clean α-Al2O3(0001), surface Al atom (bonded to 6 O; 0.7 Å below the adsorbate-free surface's top heavy atom) beside reacted SiMe2Cl2 (split into C2H6ClSi (on O) and Cl (on Al)), coverage 0.73 per nm² by r2SCAN ΔSCF on r2SCAN+rVV10 geometries (remark: its lab check passed, but had no case like this; other products may be lower) -> Al 2p3/2 BE shift from the substrate signal 0.05 eV, initial-state term of ΔE_B(Al 2p3/2) relative to the substrate line -0.05 eV, relaxation contribution to the Al 2p3/2 chemical shift with respect to the substrate peak 0.10 eV